Simulation summary

Formula; Symmetry; Case; Theory; Remark; ε_⊥ (normal to the (0001) plane) [%]
wurtzite AlSb; P6₃mc; under biaxial strain of +1% in the (0001) plane; PBE; -; -0.432
rhombohedral MgSiN₂; R3m; under biaxial strain of -3% in the (0001) plane; PBE; -; 0.988
trigonal CrMoN₂; P3̄m1; under biaxial strain of +2.4% in the (0001) plane; PBE; doubtful; -1.248
trigonal CoAgCuPd; P3m1; under biaxial strain of +0.8% in the (0001) plane; PBEsol; -; -0.725
trigonal CoNiCu₂; P3m1; under biaxial strain of -3% in the (0001) plane; PBE; -; 1.916
Si3As3N; P63/m; -1.5% biaxial strain in the (0001) plane; r2SCAN; -; 1.412
SnGeSe2; R-3m; +1% biaxial strain in the (0001) plane; PBEsol; -; -0.961
rhombohedral Mg₂TiGeO₆; R3; under biaxial strain of +1.2% in the (0001) plane; PBEsol; -; -0.782